When a Rh-on-Y substitution in AlB2-type YB$_2$ (1 in 8) is calculated with r2SCAN, the density of states within about 0.4 eV of the Fermi energy is 0.248 states/eV per atom.
When a Ge-on-Sn substitution in ordered Fe$_2$CoSn$_{0.5}$Si$_{0.5}$ (P-4m2) (25% Ge) is calculated with PBEsol, the density of states within about 0.4 eV of the Fermi energy is 0.695 states/eV per atom, the spin polarization near the Fermi level is -9.60 %, the net spin magnetization integrated over the cell is 39.97 μ_B and the maximum local spin moment is 2.741 μ_B.
When YRhPdIn (F-43m) is calculated with PET-OMat-S (machine-learned potential), the lowest optical-branch frequency at the BZ center (negative for an imaginary mode) is 89.46 cm⁻¹.
When Hf substituting for Nb in Sr2NbN3 (C2/c) (1 in 4) is calculated with B1WC, the computed largest energy gap near the Fermi level is 2.158 eV, the computed highest occupied to lowest unoccupied eigenvalue gap is 1.119 eV, the net spin magnetization integrated over the cell is 1 μ_B and the maximum local spin moment is 0.452 μ_B.
When Pb substituting for Al in Al2O3 (Pbcn) (1 in 16) is calculated with r2SCAN+rVV10 (remark: doubtful: the cell isn't fully relaxed), the ΔE$_{sub}$ is 8.47 eV.
We ran HSE06 on the (010) surface of Ni2AlP (P21/c) (10.9 Å film) and found that its electron work function is 4.79 eV.
When a Mo-on-Ru substitution in Ru$_2$CoNi$_2$Al$_5$ (P4/mmm) (1 in 8) is calculated with r2SCAN+rVV10 (remark: doubtful: it includes the strain energy of another functional's geometry), the ΔE$_{sub}$ is 1.95 eV.
We ran LDA on a (010)-cut slab of BaMgF$_4$ (about 7 Å thick) and found that its computed band-gap energy is 6.60 eV.
We ran GFN1-xTB (tight binding) on substitutional Ti (site 3 of 3) in open-framework Si (Si24) (1 in 36) and found that its computed highest occupied to lowest unoccupied eigenvalue gap is 0.144 eV.
We ran PBEsol on BaCuO$_4$ (P-1) and found that its computed band-gap energy is 0.68 eV.
We ran r2SCAN on the ordered In$_{0.8}$Al$_{0.2}$P$_{0.8}$Sb$_{0.2}$(100) surface (I-4m2) (8.4 Å film) and found that its E$_{vac}$ − E$_{CBM}$ is 3.94 eV.
When a Tl-on-In substitution (site 3 of 3) in In$_3$Ga$_3$Se$_5$Te (P3m1) (1 in 9) is calculated with evGW0@r2SCAN, the computed largest energy gap near the Fermi level is 1.339 eV and the computed highest occupied to lowest unoccupied eigenvalue gap is 1.339 eV.
When a Fe-on-Ir substitution in Ti$_3$IrO (I4/mcm) (1 in 8) is calculated with r2SCAN, the density of states within about 0.4 eV of the Fermi energy is 0.684 states/eV per atom.
We ran PBEsol on the (10-10) surface of Y2Fe3Si (P63/mmc) (13.2 Å film) and found that its electron work function is 3.02 eV.
When a Zn-on-Mn substitution in HMnOCl (Cmc2$_1$) (1 in 8) is calculated with HSE06, the computed largest energy gap near the Fermi level is 4.202 eV, the computed highest occupied to lowest unoccupied eigenvalue gap is 4.202 eV, the net spin magnetization integrated over the cell is 5 μ_B and the maximum local spin moment is 4.442 μ_B.
When the MgYAl$_4$(10-10) surface (P-3m1) (4.8 Å film) is calculated with GAM (remark: doubtful), the density of states within about 0.2 eV of the Fermi energy is 0.529 states/eV per atom.
When Nb$_2$Rh$_3$Ni$_3$ (Pmmm) is calculated with rev-vdW-DF2, the density of states within about 0.4 eV of the Fermi energy is 0.643 states/eV per atom.
We ran PBEsol on a Pt-on-Ir substitution in TiIrCo$_6$ (P4/mmm) (1 in 4) and found that its a-axis lattice constant is 3.536 angstrom, its lattice constant c is 7.185 angstrom, its mean dopant–neighbour distance over the 12 closest atoms is 2.520 angstrom and its atomic volume change ΔΩ/Ω$_0$ is 1.695 %.
When the neutral Ti vacancy in ZnTiF$_6$ (P-31c) (48-atom cell) is calculated with AM05, the net spin magnetization integrated over the cell is 4 μ_B and the maximum local spin moment is 0.919 μ_B.
We ran PBEsol on Gd$_2$O$_3$ (Ia-3) and found that its E$_{form}$ is -3.54 eV/atom. Experiment gives it a formation enthalpy of -1819.6 kJ/mol (298.15 K).
When ZrTe$_2$S (P2$_1$/m) is calculated with LDA, the E$_{form}$ is -0.99 eV/atom.
We ran BEEF-vdW on the Rb$_2$TeBr$_4$I$_2$(101) surface (I4/m) (19.1 Å film) and found that its ionisation energy is 6.18 eV.
We ran PBEsol on a Na-on-Cd substitution in AgCdAlTe$_3$ (Cm) (1 in 6) and found that its ΔE$_{sub}$ is -0.16 eV.
We ran HSE06 on LaNiO3 (R-3c) and found that its density of states within about 0.4 eV of the Fermi energy is 0.208 states/eV per atom.
When KGeTe$_3$ (P-1) is calculated with HSEsol+SOC, the computed band-gap energy is 1.29 eV.
When N substituting for O in Ag2NiO2 (R-3m) (25% N) is calculated with PBEsol, the a-axis lattice constant is 2.845 angstrom, the lattice constant c is 24.78 angstrom, the mean dopant–neighbour distance over the 3 closest atoms is 1.891 angstrom and the atomic volume change ΔΩ/Ω$_0$ is -1.170 %.
We ran LDA on neutral antisite S on the Mo sublattice in Sn$_2$WMo$_2$S$_{10}$ (P1) (30-atom cell, from the pure elements) (remark: doubtful: it includes the strain energy of another functional's geometry) and found that its energy of formation is 4.56 eV.
We ran HSE06 on the ZrRuRhGa(110) surface (F-43m) (4.4 Å film) and found that its computed band-gap energy is 0.00 eV.
When a Ca-on-Mg substitution in MgRhPdZn (F-43m) (1 in 8) is calculated with PBEsol (remark: doubtful), the ΔE$_{sub}$ is 0.95 eV.
We ran mTASK on SeO$_2$ (Pmc2$_1$) and found that its strong-absorption onset (α = 10 μm⁻¹) is 5.410 eV, its reflectance (589 nm) is 9.408 %, its real refractive index (589 nm) is 1.885, its extinction coefficient k at 589 nm is 0.000, its real refractive index (193 nm) is 2.239 and its extinction coefficient k at 193 nm is 0.934. In the lab, SeO2 (P42/mbc) shows a refractive index of 1.76 (at 589 nm).
When the Hg$_3$S$_2$Se(11-20) surface (P3m1) (6.3 Å film) is calculated with PBEsol, the ionisation energy is 5.44 eV.
We ran N12-SX on a neutral Sc vacancy (site 3 of 3) in Sc3In2GaN6 (Amm2) (24-atom cell) and found that its computed largest energy gap near the Fermi level is 1.044 eV and its computed highest occupied to lowest unoccupied eigenvalue gap is 0.000 eV.